Computed values

MoCl4(g) + 8 SiH2I2(g) → MoSi2(s) + 4 SiI4(g) + 2 SiCl2(g) + 8 H2(g) by optB88-vdW//rev-vdW-DF2 (remark: this method missed its lab check, putting depositions too far uphill) → reaction energy without zero-point or thermal corrections -1.10 eV, reaction free energy at 200 °C with each gas at 1 bar -3.37 eV, reaction free energy at 300 °C with each gas at 1 bar -3.77 eV, reaction free energy at 400 °C with each gas at 1 bar -4.19 eV
reaction 2 Cu(hfac)(vtms)(g) → Cu(s) + Cu(hfac)2(g) + 2 vtms(g), hfac: hexafluoroacetylacetonate, vtms: vinyltrimethylsilane, SiC5H12 by RPBE//rev-vdW-DF2 (remark: this method missed its lab check, putting depositions too far uphill) → reaction energy without zero-point or thermal corrections 0.76 eV, reaction free energy at 200 °C with each gas at 1 bar -0.14 eV, reaction free energy at 300 °C with each gas at 1 bar -0.31 eV, reaction free energy at 400 °C with each gas at 1 bar -0.48 eV
the reaction Ti(N(CH3)2)3Cp(g) + 2 SiH3CH3(g) → TiSi2(s) + CpH(g) + HN(CH3)2(g) + 2 CH3NCH2(g) + 2 H2(g) + 2 CH4(g) by r2SCAN+rVV10//rev-vdW-DF2 (remark: this method missed its lab check, putting depositions too far uphill) → reaction energy without zero-point or thermal corrections 2.64 eV, reaction free energy at 200 °C with each gas at 1 bar -0.72 eV, reaction free energy at 300 °C with each gas at 1 bar -1.38 eV, reaction free energy at 400 °C with each gas at 1 bar -2.03 eV